Ge(110):F (1 F per top Ge), etch step (*Ge)(*GeF)GeF2 + H2O(g) → (*Ge)GeF2(OH) + *GeHF (H2O breaking the Ge-Ge chain bond; once the site has reacted with 1 F2), lateral cell size: 1.36 nm²; r2SCAN+rVV10; Ge-O distance at the transition state (a bond that the reaction forms): 1.81 Å; Ge-H distance at the transition state (a bond that the reaction forms): 1.72 Å; scissile O–H bond length in the transition structure: 1.31 angstrom; scissile Ge–Ge bond length in the transition-state geometry: 3.76 angstrom; TS imaginary frequency (lower bound): 918 cm-1